Task: estimate the r2SCAN result for Ca5Pd2Ge [Ima2].
Answer: E_f -0.58 eV/atom

Q: What does r2SCAN give for LuAlCO [R-3m]?
A: The E_f is -1.88 eV/atom.

Q: What does r2SCAN give for SnMo6S8 [R-3]?
A: The E_f is -0.75 eV/atom.

Task: estimate the r2SCAN+rVV10 result for Y2IrAu2 [I4/mmm].
Answer: E_f -0.84 eV/atom

Q: What does r2SCAN give for CsNaCO3 [C2221]?
A: The E_f is -1.83 eV/atom.

Q: What does r2SCAN give for K2NaInBr6 [P21/c]?
A: The E_f is -1.58 eV/atom.

Task: estimate the r2SCAN result for BaCa(NO3)4 [I-4].
Answer: E_f -1.14 eV/atom

Q: What does r2SCAN give for Zr8Pt8Au8O [Pm] (no spin)?
A: The E_f is -0.94 eV/atom.

Q: What does r2SCAN give for PtBe [Pm-3m]?
A: The E_f is -0.77 eV/atom.

Task: estimate the r2SCAN+rVV10 result for MgPd2Tl [Fm-3m].
Answer: E_f -0.46 eV/atom

Task: estimate the HSE06 result for ThNF [R-3m].
Answer: E_f -2.99 eV/atom

Task: estimate the PBE result for BaBe2Ge2 [I4/mmm].
Answer: E_f -0.18 eV/atom

Task: estimate the r2SCAN result for ErFe2B2 [I4/mmm] (no spin).
Answer: E_f -0.29 eV/atom

Q: What does r2SCAN give for Pt2CuZn [I4/mmm]?
A: The E_f is -0.42 eV/atom.

Task: estimate the r2SCAN result for Lu2Zr3Pt3 [Ama2].
Answer: E_f -1.00 eV/atom

Q: What does r2SCAN+rVV10 give for RbGeI3 [Cc]?
A: The E_f is -0.87 eV/atom.